{"formula": "the reaction CCHCCH2O* → CCHCCHO* + H* on Ru(10-11)", "xc": "harmonic transition-state theory on RPBE//rev-vdW-DF2", "log10 of the forward rate constant in s⁻¹ (200 °C)": 10.7, "log10 of the forward rate constant in s⁻¹ (300 °C)": 11.2, "log10 of the forward rate constant in s⁻¹ (400 °C)": 11.6, "log10 of the backward rate constant in s⁻¹ (300 °C, per site at unit coverages)": 5.2}